Computed values

## zirconium vanadium hydride ZrV2H4 [I41/a, #88]
PET-OMat-S (machine-learned potential) results
compression modulus: 162 GPa

## Pd2Ni5 [C2/m]
MEAM (force field) results
compression modulus: 188 GPa

## ClI3Tl2Zn [P21, #4]
AM05 results
compression modulus: 12 GPa

## CGeSiTi [P3m1, #156]
MACE-MPA-0 (machine-learned potential) results
remark: doubtful: it relaxed to a cell whose proportions differ from the given one's by over 8%
compression modulus: 106 GPa

## YScInN3 [P3m1]
r²SCAN results
compression modulus: 186 GPa

## ordered BiSbSe1.5Te0.5S [Pm, #6]
PET-MAD-S 1.6+D3(BJ) (machine-learned potential) results
compression modulus: 34 GPa

## 3C-BaO3Ru
PBE results
compression modulus: 152 GPa

## intermetallic AuGaAl [R-3m, #166]
PET-MAD-S 1.6 (machine-learned potential) results
compression modulus: 96 GPa